DFT (LDA) predicts that wurtzite AlN with Ca on 25% of the cation sites and Hf on 25% of the cation sites (stress-free, one quasi-random Al24Ca12Hf12N48 cell) has an ε<sub>⊥</sub>(0) relative to c at fixed strain of 10.85 and a low-frequency dielectric constant for E ∥ c, clamped cell of 15.57.

r2SCAN+rVV10 gives Zn and Nb co-doped wurtzite GaN (33.3% and 16.7% of cation sites, respectively) (stress-free, one quasi-random Ga24Zn16Nb8N48 cell) (remark: not checked against measurements) an ε<sub>⊥</sub>(0) relative to c at fixed strain of 12.25 and a low-frequency dielectric constant for E ∥ c, clamped cell of 15.35.

DFT (LDA) predicts that Ge-doped wurtzite Al<sub>0.75</sub>Sc<sub>0.25</sub>N with Ge on 12.5% of cation sites and charge-compensating vacancies on 4.17% of cation sites (stress-free, one quasi-random Al28Sc12Ge6N48 cell) has an ε<sub>⊥</sub>(0) relative to c at fixed strain of 9.90 and a low-frequency dielectric constant for E ∥ c, clamped cell of 14.66.

DFT (LDA) gives wurtzite GaN with Ca on 8.33% of the cation sites and Ti on 8.33% of the cation sites ((0001) film at +2% biaxial strain, one quasi-random Ga40Ca4Ti4N48 cell) (remark: not checked against measurements) an ε<sub>⊥</sub>(0) relative to c at fixed strain of 11.64 and a low-frequency dielectric constant for E ∥ c, clamped cell of 13.78.

r2SCAN+rVV10 predicts that wurtzite GaN with Sc on 16.7% of the cation sites ((0001) film at +2% biaxial strain, one quasi-random Ga40Sc8N48 cell) (remark: not checked against measurements) has an ε<sub>⊥</sub>(0) relative to c at fixed strain of 10.67 and a low-frequency dielectric constant for E ∥ c, clamped cell of 12.49.

DFT (LDA) predicts that Ca and Si co-doped wurtzite Al<sub>0.67</sub>Sc<sub>0.33</sub>N (2.08% and 2.08% of cation sites, respectively) (stress-free, one quasi-random Al30Sc16SiCaN48 cell) has an ε<sub>⊥</sub>(0) relative to c at fixed strain of 9.92 and a low-frequency dielectric constant for E ∥ c, clamped cell of 13.81.

hybrid DFT (HSE06) predicts that Mg and Sn co-doped wurtzite AlN (4.17% and 4.17% of cation sites, respectively) (stress-free, one quasi-random Al44Mg2Sn2N48 cell) has an ε<sub>⊥</sub>(0) relative to c at fixed strain of 7.89 and a low-frequency dielectric constant for E ∥ c, clamped cell of 9.38.

DFT (LDA) predicts that wurtzite GaN alloyed with Gd at 16.7% of the cation sites (stress-free, one quasi-random Ga40Gd8N48 cell) (remark: not checked against measurements) has an ε<sub>⊥</sub>(0) relative to c at fixed strain of 11.06 and a low-frequency dielectric constant for E ∥ c, clamped cell of 12.90.

DFT (r2SCAN) predicts that Be and Sn co-doped wurtzite AlN (12.5% and 12.5% of cation sites, respectively) (stress-free, one quasi-random Al36Be6Sn6N48 cell) has an ε<sub>⊥</sub>(0) relative to c at fixed strain of 9.14 and a low-frequency dielectric constant for E ∥ c, clamped cell of 10.73.

r2SCAN+rVV10 gives wurtzite AlN alloyed with Y at 16.7% of the cation sites ((0001) film at -2% biaxial strain, one quasi-random Al40Y8N48 cell) (remark: not checked against measurements) an ε<sub>⊥</sub>(0) relative to c at fixed strain of 8.98 and a low-frequency dielectric constant for E ∥ c, clamped cell of 10.79.

DFT (PBEsol) predicts that wurtzite AlN alloyed with Sc at 8.33% of the cation sites ((0001) film at -1% biaxial strain, one quasi-random Al44Sc4N48 cell) (remark: not checked against measurements) has an ε<sub>⊥</sub>(0) relative to c at fixed strain of 8.56 and a low-frequency dielectric constant for E ∥ c, clamped cell of 10.35.

DFT (PBEsol) predicts that Zn and Si co-doped wurtzite GaN (4.17% and 4.17% of cation sites, respectively) (stress-free, one quasi-random Ga44Zn2Si2N48 cell) (remark: not checked against measurements) has an ε<sub>⊥</sub>(0) relative to c at fixed strain of 10.20 and a low-frequency dielectric constant for E ∥ c, clamped cell of 11.26.

DFT (LDA) predicts that Be and Ti co-doped wurtzite GaN (16.7% and 16.7% of cation sites, respectively) (stress-free, one quasi-random Ga32Be8Ti8N48 cell) (remark: not checked against measurements) has an ε<sub>⊥</sub>(0) relative to c at fixed strain of 11.71 and a low-frequency dielectric constant for E ∥ c, clamped cell of 14.40.

r2SCAN+rVV10 predicts that B4-type GaN with 25% of its cation sites occupied by Sc, columnar dopant ordering along the c axis (stress-free, Ga36Sc12N48 cell) (remark: not checked against measurements) has an ε<sub>⊥</sub>(0) relative to c at fixed strain of 10.42 and a low-frequency dielectric constant for E ∥ c, clamped cell of 12.12.

DFT (r2SCAN) gives wurtzite AlN with Be on 16.7% of the cation sites and Sn on 16.7% of the cation sites (stress-free, one quasi-random Al32Be8Sn8N48 cell) an ε<sub>⊥</sub>(0) relative to c at fixed strain of 9.47 and a low-frequency dielectric constant for E ∥ c, clamped cell of 11.11.

DFT (LDA) gives Mg and Zr co-doped wurtzite GaN (25% and 25% of cation sites, respectively) (stress-free, one quasi-random Ga24Mg12Zr12N48 cell) (remark: not checked against measurements) an ε<sub>⊥</sub>(0) relative to c at fixed strain of 11.41 and a low-frequency dielectric constant for E ∥ c, clamped cell of 16.98.